First-principles data

Task: estimate the HSE06 hybrid DFT result for rhombohedral ordered Na0.5K0.5Cl in R-3m, No. 166.
Answer: volume 27 Å³/atom

Q: What does r²SCAN+rVV10 give for Hf2ZrTa3Mn6 in Cmmm?
A: The magnetic moment is 0.1 μB/atom.

Q: What does DFT (PBEsol) give for trigonal Cu2NbAs2 in P-3m1, No. 164 (remark: without LO-TO splitting)?
A: The highest zone-center phonon is 241 cm-1.

Task: estimate the HSE06 hybrid DFT result for ZrTi3N2S2 in P3m1.
Answer: density of states within about 0.2 eV of the Fermi level 0.340 states/eV per atom

Task: estimate the HSE06 hybrid DFT result for C40 vanadium disilicide ([11-20], [1-100] shear strain component = +2.25%).
Answer: lowest optical phonon at the zone centre (negative if imaginary) 167.1 cm⁻¹

Task: estimate the SevenNet-0 (machine-learned potential) result for rhombohedral ordered Sr0.25Ca0.75S in R-3m, No. 166.
Answer: shear modulus (Hill average) 30.10 GPa, Young's modulus (Hill average) 76.56 GPa, elastic constant C11 93.77 GPa, elastic constant C12 34.55 GPa, elastic constant C13 38.78 GPa and elastic constant C33 91.32 GPa

Q: What does PET-OMat-S (machine-learned potential) give for trigonal Cu3Al3SeS5 in P31m, No. 157?
A: The formation energy is -0.7 eV/atom.

Q: What does DFT (PBEsol) give for rhombohedral Mg2Cd3SeTe4 in R3m, No. 160 (+2.4% biaxial strain parallel to (10-10))?
A: The energy relative to the unstrained cell is 6.756 meV/atom and the mean in-plane stress, positive in tension is 1.379 GPa.

Task: estimate the r2SCAN meta-GGA result for rhombohedral Ba2LaRuO6 in R-3, No. 148 (remark: not the ground state; without LO-TO splitting).
Answer: highest zone-center phonon 740 cm-1

Task: estimate the HSE06 hybrid DFT result for tetragonal Zn4SeSPo2 in I-4, No. 82.
Answer: lattice constant a 5.963 Å, lattice constant c 11.82 Å, density 6.244 g/cm³, mean distance to the nearest neighbour 2.483 Å, shortest distance from Zn to its first shell of neighbours 2.383 Å and longest distance from Zn to its first shell of neighbours 2.738 Å

Q: What does r2SCAN meta-GGA give for trigonal GaAl3As2Sb2 in P3m1, No. 156?
A: The formation energy is -0.4 eV/atom.

Task: estimate the r2SCAN meta-GGA result for tetragonal ZrTiAg in I4mm, No. 107 (uniaxial strain ∥ [100]: -2%).
Answer: lowest optical phonon at the zone centre (negative if imaginary) 121.1 cm⁻¹